Simulation summary

With r2SCAN meta-GGA, we obtain for CrWCo10 in Cm (remark: doubtful) a formation energy from the elements of 0.14 eV per atom.